Simulation summary

At the DFT-r2SCAN level, an In atom (bonded to 4 O and 1 H; to 5 O without the defect; 1.83 Å from the defect) at interstitial H (charge -1; as H on metal; nearest metals Zn at 1.6 Å, In at 1.8 Å, In at 3.4 Å, In at 3.4 Å and Zn at 3.4 Å) in amorphous InGaZnO4 quenched at 3 K/ps (remark: not checked against measurements; a learned potential made the glass; usually not the lowest form at this charge; includes a lasting rearrangement of the glass; without the cell's charged background, about 0.2 eV higher per unit of positive charge; with the core hole its sign may differ) shows an In 1s XPS binding energy shift (initial-state approximation) referenced to the mean of all In sites in the defect-free film of -0.03 eV and an initial-state indium 1s core-electron binding energy minus that of the same atom without the defect of 0.07 eV.